Calculated properties

rutile SnO2 (space group P42/mnm), Co on Sn's site, neutral, 1 unpaired electron by r2SCAN meta-GGA → on-site force constant of Co (softest direction) 19.9 eV/Å², on-site force constant of Co (intermediate direction) 22.9 eV/Å², on-site force constant of Co (stiffest direction) 30.7 eV/Å²
Zn atom dissolved interstitially in amorphous WO₃, charge: +2, configurational average over supercells by r2SCAN meta-GGA (remark: a learned potential made the glass) → Bader charge of Zn (at the transition state of migration) 1.46 e, net spin moment (at the transition state of migration) 0.0 μB, distance from Zn to its nearest atom (at the transition state of migration) 1.88 Å, strain energy of the glass (at the transition state of migration) 2.23 eV
the aqueous cleavage of the Si-O bond of SiF3-OSi(OH)F2 (a cluster model of SiO2) by water (helped by H3PO4), 3 further explicit waters, etchant at 1 mol/L, associative path by ωB97M-V/SMD//B3LYP-D4 (remark: this method missed its lab check; a lower path may exist) → Gibbs energy barrier at 25 °C (largest rise from the reactants or any minimum reached first, even off the path) 50.1 kJ/mol, log10 of the Eyring rate per bond in s⁻¹ (25 °C, 1 mol/L of etchant) 4.0, log10 of the second-order Eyring rate constant per bond in L mol⁻¹ s⁻¹ (25 °C, dilute limit) 6.2
amorphous Ga-Zn oxide (Ga:Zn = 1:2), Zn atom (bonded to 3 O; to 4 O without the defect; 3.92 Å from the defect) at interstitial H (charge -1; as a hydroxyl; nearest metals Zn at 2.4 Å, Zn at 2.4 Å, Zn at 2.7 Å, Zn at 2.9 Å and Ga at 3.3 Å) by HSE06 on r2SCAN geometries (remark: such values missed their lab check; a learned potential made the glass; metals trap two of the electrons, and in HSE06 such forms are almost never as stable as charge +1; includes a lasting rearrangement of the glass) → quadrupole coupling C_Q of ⁶⁷Zn 34.6 MHz